Computed values

- amorphous Co73Zr20Cr7: r²SCAN (remark: a learned potential made the glass; this method failed its lab check) vibrational thermal conductivity at 300 K 0.80 W/(m K)